{"compound": "Sr2MnO2Cl2", "space_group": "I4/mmm", "system": "-1.6% uniaxial strain along [001]", "method": "GGA-PBEsol", "softest optical mode frequency at q = 0 (negative if unstable) [cm⁻¹]": 87.34}
{"compound": "Sc2Se2Te", "space_group": "Immm", "method": "PET-OMat-S (machine-learned potential)", "softest optical mode frequency at q = 0 (negative if unstable) [cm⁻¹]": 40.95}
{"compound": "Zr2As", "space_group": "I4/mmm", "method": "HSE06 hybrid DFT", "softest optical mode frequency at q = 0 (negative if unstable) [cm⁻¹]": 102.5}
{"compound": "CaF₆Pb", "space_group": "#148", "method": "r2SCAN meta-GGA", "softest optical mode frequency at q = 0 (negative if unstable) [cm⁻¹]": 91.05}
{"compound": "BrCl₂HRb₄", "space_group": "#10", "system": "uniaxial strain ε = +1% along [100]", "method": "HSE06 hybrid DFT", "softest optical mode frequency at q = 0 (negative if unstable) [cm⁻¹]": 35.62}
{"compound": "AuNb₇", "space_group": "#123", "method": "MACE-MPA-0 (machine-learned potential)", "softest optical mode frequency at q = 0 (negative if unstable) [cm⁻¹]": 91.85}
{"compound": "GaI₄NaRb₂", "space_group": "#10", "system": "at 4 GPa", "method": "GGA-PBEsol", "softest optical mode frequency at q = 0 (negative if unstable) [cm⁻¹]": 15.18, "direction-averaged optical dielectric constant": 4.430, "isotropically averaged refractive index n(λ → ∞)": 2.105}
{"compound": "Sr2HfSnO6", "space_group": "C2/m", "method": "GGA-PBEsol", "softest optical mode frequency at q = 0 (negative if unstable) [cm⁻¹]": 74.19, "direction-averaged optical dielectric constant": 4.317, "isotropically averaged refractive index n(λ → ∞)": 2.078}
{"compound": "BrClH₂K₄", "space_group": "#10", "system": "under biaxial strain of +1.5% in the (001) plane", "method": "HSE06 hybrid DFT", "softest optical mode frequency at q = 0 (negative if unstable) [cm⁻¹]": 53.59}
{"compound": "CuCdGaS3", "space_group": "Cm", "system": "+3% biaxial strain in the (001) plane, other dimensions held", "method": "r2SCAN meta-GGA", "softest optical mode frequency at q = 0 (negative if unstable) [cm⁻¹]": 62.03}
{"compound": "C₂O₂Rb", "space_group": "#12", "system": "at the lattice parameters of CsC₂O₂", "method": "GGA-PBEsol", "softest optical mode frequency at q = 0 (negative if unstable) [cm⁻¹]": 46.68, "direction-averaged optical dielectric constant": 2.479, "isotropically averaged refractive index n(λ → ∞)": 1.575}
{"compound": "La₂RuSe", "space_group": "#166", "method": "MACE-MPA-0 (machine-learned potential)", "softest optical mode frequency at q = 0 (negative if unstable) [cm⁻¹]": -46.53}
{"compound": "Al₂Mg₂SeTe₄", "space_group": "#164", "system": "uniaxial strain ε = -1% along [11̄00]", "method": "HSE06+D3", "softest optical mode frequency at q = 0 (negative if unstable) [cm⁻¹]": 25.85}
{"compound": "BiNY₂", "space_group": "#129", "system": "under biaxial strain of -2% in the (110) plane", "method": "HSE06 hybrid DFT", "softest optical mode frequency at q = 0 (negative if unstable) [cm⁻¹]": 50.95}
{"compound": "Hf₆Se₃Te", "space_group": "#38", "system": "under biaxial strain of +0.5% in the (001) plane", "method": "rVV10", "softest optical mode frequency at q = 0 (negative if unstable) [cm⁻¹]": 64.18}
{"compound": "InIrLiTa", "space_group": "#216", "method": "PET-OMat-S (machine-learned potential)", "softest optical mode frequency at q = 0 (negative if unstable) [cm⁻¹]": 143.8}